TaZr2GeO8 in P-4m2, No. 115 | PBE | calculated bandgap energy: 0.00 eV